DFT results

VNbO4 (vanadium niobium oxide) (Imm2), (100) surface plane, t_film = 8.0 Å
functional: PBE
vacuum work function: 4.29 eV

FeSi-type RuSi (P213), (001) surface plane, t_film = 7.0 Å
functional: LDA
vacuum work function: 4.99 eV

CuAl2SiN4 (P-6m2), (11-20) surface plane, t_film = 7.9 Å
functional: PBE
vacuum work function: 5.15 eV

h-TiAl2, (010) surface plane, t_film = 18.2 Å
functional: PBE
vacuum work function: 4.25 eV

Al2CoCu intermetallic (P4/mmm), (110) surface plane, t_film = 6.0 Å
functional: PBEsol
vacuum work function: 4.79 eV

Ti2PtNiSi2 (Pmn21), (100) surface, 3.7 Å film
functional: r²SCAN+rVV10
vacuum work function: 4.48 eV

TiTaSi4 (titanium tantalum silicide) (F222), (110) surface plane, t_film = 8.3 Å
functional: r²SCAN
vacuum work function: 4.19 eV

C54-TiSi2, (001) surface plane, t_film = 4.3 Å
functional: PBEsol
vacuum work function: 4.04 eV
experiment: TiSi2 (Fddd): work function = 4 eV (approximate mid-value of reported values)

L12 LaPd3 (Pm-3m), (111) surface, 7.2 Å film
functional: r²SCAN
vacuum work function: 3.56 eV

TaB, (110) film, about 11 Å thick, with Zr for the outermost Ta
functional: PBE
vacuum work function: 3.43 eV

delta-Pd2Al3, (0001) surface plane, t_film = 15.7 Å
functional: r²SCAN
vacuum work function: 4.42 eV

PtCu2 (C2/m), (100) surface, 11.9 Å film
functional: PBE
vacuum work function: 4.88 eV

Nb2VN3 (Pmn21), (100) surface, 7.3 Å film
functional: PBE
vacuum work function: 4.01 eV

Ti2CN (R-3m), (11-20) surface plane, t_film = 6.0 Å
functional: WC
vacuum work function: 3.42 eV

Hf2SSe2Te (Pm), sheet, 1 layer
functional: PBE+D3(BJ)
remark: doubtful
vacuum work function: 4.81 eV

Y2Al3SnSi (yttrium aluminum tin silicide) (Cm), (010) surface plane, t_film = 8.2 Å
functional: PBEsol
vacuum work function: 4.02 eV